DFT results

## low-density amorphous InGaZnO4 (5.24 g/cm³), O atom (bonded to 1 Ga and 2 Zn; 3.06 Å from the defect) at an O vacancy (charge +2; the missing O was bonded to 1 Ga and 3 Zn; nearest metals Zn at 1.8 Å, Ga at 2.0 Å, Zn at 2.8 Å, Zn at 2.8 Å and In at 3.5 Å)
LAK on r²SCAN geometries results
remark: such values missed their lab check; a learned potential made the glass; includes a lasting rearrangement of the glass
oxygen-17 quadrupolar coupling C_Q: 4.52 MHz